The (100) surface of monoclinic Sc<sub>3</sub>Zn<sub>7</sub>Ga<sub>2</sub> intermetallic (space group C2/m, monoclinic) (4.2 Å slab) was studied in HSEsol, where its calculated electronic band gap equals 0.00 eV.
Within HSE06 hybrid DFT, tetragonal Pd<sub>6</sub>SnTe<sub>2</sub> (palladium tin telluride) (space group I4mm, tetragonal) is found to have a calculated electronic band gap of 0.00 eV.